BiGaO3 (No. 161) was studied in r²SCAN, where its ε_∞ equals 5.51, its ε_0 − ε_∞ equals 32.4, its optical refractive index equals 2.35, its linear birefringence equals 0.066, its reflectance R (hν < E_g) equals 0.162 and its α_el equals 8.69 Å³ per formula unit.